Calculated properties

Compound & Space group & Theory & Result \\
\hline
AlNiFrF$_6$ & Imma & r²SCAN+U & square root of the a-axis mean-square displacement of Al at 298 K 0.068 Å; rms displacement of Al along the b axis at 298 K 0.079 Å; rms thermal displacement of Al atoms parallel to c at 298 K 0.076 Å; square root of the a-axis mean-square displacement of F at 298 K 0.108 Å; rms displacement of F along the b axis at 298 K 0.110 Å; rms thermal displacement of F atoms parallel to c at 298 K 0.110 Å \\
Nb7Ru6B8 & P6/m & DFT (r2SCAN) & superconducting critical temperature T$_c$ at μ* = 0.10 4.1 K; superconducting critical temperature T$_c$ at μ* = 0.16 1.3 K \\